First-principles data

Within RPBE against the same mixture, Si7B6O23 [#46] (compare: mixture) is found to have an energy above the competing-phase mixture (RPBE) of -1 meV/atom. Within RPBE against the same mixture, BiCuSeCl2 [#62] (compare: mixture) is found to have an energy above the competing-phase mixture (RPBE) of 66 meV/atom. ScNi2Al3 [P6/mmm] (compare: mixture) was studied in RPBE against the same mixture, where its energy above the competing-phase mixture (RPBE) equals 29 meV/atom. Within RPBE against the same mixture, GdMgPd2 [Fm-3m] (compare: mixture) is found to have an energy above the competing-phase mixture (RPBE) of 36 meV/atom. orthorhombic Ni3Sb (compare: mixture) was studied in RPBE against the same mixture, where its energy above the competing-phase mixture (RPBE) equals 1 meV/atom. K2GdCuMo2O10 [#2] (compare: mixture) was studied in RPBE against the same mixture, where its energy above the competing-phase mixture (RPBE) equals 30 meV/atom. Within RPBE against the same mixture, LiCaRhCl6 [P-31c] (compare: mixture) is found to have an energy above the competing-phase mixture (RPBE) of 59 meV/atom. ThZrO4 (thorium zirconium oxide) [#15] (compare: mixture) was studied in RPBE against the same mixture, where its energy above the competing-phase mixture (RPBE) equals 26 meV/atom. Within RPBE against the same mixture, MgCo2NiC (magnesium cobalt nickel carbide) [#123] (compare: mixture) is found to have an energy above the competing-phase mixture (RPBE) of 16 meV/atom. Na13Ca2U2P3 (sodium calcium uranium phosphide) [#166] (compare: mixture) was studied in RPBE against the same mixture, where its energy above the competing-phase mixture (RPBE) equals 39 meV/atom. Within RPBE against the same mixture, Li2BiFe3O8 (lithium bismuth iron oxide) [#212] (compare: mixture) is found to have an energy above the competing-phase mixture (RPBE) of 44 meV/atom. RbCN [#44] (compare: mixture) was studied in RPBE against the same mixture, where its energy above the competing-phase mixture (RPBE) equals 0.0 meV/atom. Within RPBE against the same mixture, ZrTa2B6 (zirconium tantalum boride) [#194] (compare: mixture) is found to have an energy above the competing-phase mixture (RPBE) of 28 meV/atom. Within RPBE against the same mixture, tetragonal lithium metaborate (compare: mixture) is found to have an energy above the competing-phase mixture (RPBE) of 41 meV/atom. Hg4SeS3 [#6] (compare: mixture) was studied in RPBE against the same mixture, where its energy above the competing-phase mixture (RPBE) equals 1 meV/atom. Within RPBE against the same mixture, LiMnPO4·6H2O [R3] (compare: mixture) is found to have an energy above the competing-phase mixture (RPBE) of 43 meV/atom. Ba2NiTaO6 (barium nickel tantalum oxide) [#166] (compare: mixture) was studied in RPBE against the same mixture, where its energy above the competing-phase mixture (RPBE) equals 17 meV/atom. Within RPBE against the same mixture, BaAg2(CN)4 [#139] (compare: mixture) is found to have an energy above the competing-phase mixture (RPBE) of 236 meV/atom. Within RPBE against the same mixture, LiBPO4F [#4] (compare: mixture) is found to have an energy above the competing-phase mixture (RPBE) of -12 meV/atom. Hf3Os3BeSi2 [P-62m] (compare: mixture) was studied in RPBE against the same mixture, where its energy above the competing-phase mixture (RPBE) equals -40 meV/atom. ReO3Br [#8] (compare: mixture) was studied in RPBE against the same mixture, where its energy above the competing-phase mixture (RPBE) equals -105 meV/atom. Within RPBE against the same mixture, Ni3PdS4 [P42/m] (compare: mixture) is found to have an energy above the competing-phase mixture (RPBE) of 14 meV/atom. Within RPBE against the same mixture, ZrCuSi2 (zirconium copper silicide) [#129] (compare: mixture) is found to have an energy above the competing-phase mixture (RPBE) of 16 meV/atom. KLi(ClO4)2 [#147] (compare: mixture) was studied in RPBE against the same mixture, where its energy above the competing-phase mixture (RPBE) equals 189 meV/atom. CaFeF5 (calcium iron fluoride) [#15] (compare: mixture) was studied in RPBE against the same mixture, where its energy above the competing-phase mixture (RPBE) equals -12 meV/atom. Y2SbAs [#166] (compare: mixture) was studied in RPBE against the same mixture, where its energy above the competing-phase mixture (RPBE) equals 18 meV/atom. Ba3Y2UO9 (barium yttrium uranium oxide) [#194] (compare: mixture) was studied in RPBE against the same mixture, where its energy above the competing-phase mixture (RPBE) equals 70 meV/atom. TlLuSe2 (thallium lutetium selenide) [#166] (compare: mixture) was studied in RPBE against the same mixture, where its energy above the competing-phase mixture (RPBE) equals -43 meV/atom. Within RPBE against the same mixture, Na2LiScO2(N3)2 [#12] (compare: mixture) is found to have an energy above the competing-phase mixture (RPBE) of 109 meV/atom. NaTiO(BO3) [#188] (compare: mixture) was studied in RPBE against the same mixture, where its energy above the competing-phase mixture (RPBE) equals 28 meV/atom. Within RPBE against the same mixture, Ba3CeNiO6 (barium cerium nickel oxide) [#167] (compare: mixture) is found to have an energy above the competing-phase mixture (RPBE) of 77 meV/atom. Within RPBE against the same mixture, Mo2Te3Se [#160] (compare: mixture) is found to have an energy above the competing-phase mixture (RPBE) of 6 meV/atom.